Simulation summary

- amorphous SiO$_2$ slab terminated with OH at an areal density of 4.1 nm⁻², etch step (*O)3SiF + PF5(g) → (*O)2SiF2 + *OPF4 (PF5 breaking the Si-O back bond), at the Si that starts bonded to F at 1.58, O at 1.60, O at 1.61 and O at 1.63 Å, whose 1.60 Å bond breaks, 1.45 nm² cell: r2SCAN+rVV10 (remark: one patch of a glass that a learned potential made; one site of one small amorphous model; the reference surface relaxed to a lower form; the surface is metastable, as it has a lower form; charges from the smooth valence density) partial charge (Bader) on the reacting silicon at the transition state 3.27 e, partial charge (Bader) on the reacting oxygen at the transition state -1.58 e, partial charge (Bader) on the reacting phosphorus at the transition state 3.84 e, partial charge (Bader) on the reacting fluorine at the transition state -0.81 e
- pristine Pt(111) surface, reaction SiCl4 → SiCl3* + Cl* (dissociative adsorption), 1.07 nm² cell: r2SCAN+rVV10 (remark: its electronic state is in doubt) Bader net atomic charge on the reacting Si atom, transition state 2.52 e, Bader net atomic charge on the reacting Cl atom, transition state -0.49 e